r²SCAN predicts that MgRuGa (Amm2, no. 38) has an average interband dielectric loss factor ε″ over the 800–2500 nm band of 19.
r²SCAN predicts that HfMn2Ga4 (I4/mmm) has a mean Bader basin volume V<sub>Bader</sub> of Hf of 15.5 Å³, a mean Bader basin volume V<sub>Bader</sub> of Mn of 12.5 Å³ and a mean Bader basin volume V<sub>Bader</sub> of Ga of 16.7 Å³.
r²SCAN gives Hf<sub>3</sub>NbV<sub>8</sub> (R3m, no. 160) a density of states at the Fermi level of 1.60 per eV per atom.
r2SCAN+rVV10 predicts that ordered GaSe<sub>0.75</sub>S<sub>0.25</sub> (P6<sub>3</sub>mc, no. 186) has a distance between the nearest gallium and sulfur atoms of 2.37 Å, a first-neighbor distance r(Ga–Ga) of 2.43 Å and a distance between the nearest gallium and selenium atoms of 2.44 Å.
r2SCAN+U predicts that GdY3Fe4O12 (Pm) has a m<sub>e</sub>* of 4.30 m_e.
r2SCAN+rVV10 shifted to the HSE06 gap predicts that GaSeBr (Pmn21) has a direct-transition absorption onset at α = 1 × 10⁴ cm⁻¹ of 3.34 eV, a calculated absorption onset relative to the band gap of 0.08 eV, a direct-transition absorption onset at α = 10 × 10⁴ cm⁻¹ of 3.90 eV, a direct absorption coefficient at 589 nm of 0.00 per μm and a limiting efficiency of a 0.5-micrometre-thick solar cell based on the direct absorption spectrum of 2.0 %.
r²SCAN predicts that Mo2Fe3B2 (Cmmm) has a bare intraband plasma frequency ħω_p of 4.37 eV, a lowest bare plasma energy over all polarisations of 3.59 eV, an energy of the lowest-lying plasmon of 9.16 eV, an absorptance averaged over the solar spectrum in the opaque limit of 41 %, a fraction of daylight transmitted by a 10-nm-thick film of 18 % and a width of the hyperbolic region of 0.00 eV.
r²SCAN gives Pd<sub>3</sub>Pt (Cmmm, no. 65) an abs(m<sub>spin</sub>) on Pd (SOC) of 0.33 Bohr magnetons, an abs(m<sub>spin</sub>) on Pt (SOC) of 0.32 Bohr magnetons and a net spin magnetisation including spin-orbit coupling of 1.26 μB per formula unit.
r²SCAN predicts that BaCa<sub>2</sub>Pt<sub>7</sub>B<sub>2</sub> (R-3m, no. 166) has a bandgap calculated with spin–orbit coupling (SOC) of 0.00 eV.
r²SCAN gives Y<sub>10</sub>Sn<sub>3</sub>Sb<sub>3</sub> (P-62m, no. 189) a plasma frequency of 2.00 eV, a root-mean-square Fermi velocity of 2.64 ×10⁵ m/s, an electrical resistivity times electron MFP of 34.5 ×10⁻¹⁶ Ω m², a minimum plasma frequency of 1.95 eV, a maximum plasma frequency of 2.10 eV and a resistivity–mean free path product along the best axis of 32.7 ×10⁻¹⁶ Ω m².
HSE06 gives Al<sub>2</sub>Se<sub>2</sub>S (Imm2, no. 44) a calculated smallest valence-to-conduction band separation at the same k-point of 3.17 eV and a bandgap calculated with spin–orbit coupling (SOC) of 3.17 eV.
r2SCAN shifted to the HSE06 gap predicts that PbTiF6 (R-3m) has an ordinary index n<sub>o</sub> at 589 nm (E ⊥ c) of 1.76 and a refractive index along the c axis at 589 nm of 1.80.
r²SCAN predicts that Co<sub>2</sub>Sb<sub>3</sub>Te (Pm, no. 6) has a Co 3d PDOS at E<sub>F</sub> (states/eV/Co atom) of 0.27, a Sb 5s PDOS at E<sub>F</sub> (states/eV/Sb atom) of 0.013, a Sb 5p PDOS at E<sub>F</sub> (states/eV/Sb atom) of 0.19, a Te 5s PDOS at E<sub>F</sub> (states/eV/Te atom) of 0.008 and a Te 5p PDOS at E<sub>F</sub> (states/eV/Te atom) of 0.21.
r2SCAN+rVV10 gives Nb<sub>2</sub>PtS<sub>6</sub> (C2/m, no. 12) a K<sub>0</sub> of 49 GPa.
r2SCAN+rVV10 gives Ag<sub>2</sub>HgSnSe<sub>4</sub> (Pmn2<sub>1</sub>, no. 31) a n(Sn 5p) per atom summed over filled states of 2.0, a n(Se 4p) per atom summed over filled states of 4.7 and a band center ε_4p − E<sub>F</sub> of occupied Se states of -2.98 eV.
r2SCAN+SOC predicts that BaAg<sub>2</sub>ZrS<sub>4</sub> (I222, no. 23) has a valence-band spin splitting of 0.00 meV, a k-linear spin-splitting coefficient of the valence band of 0.10 eV Å and a spin splitting of the conduction band of 4 meV.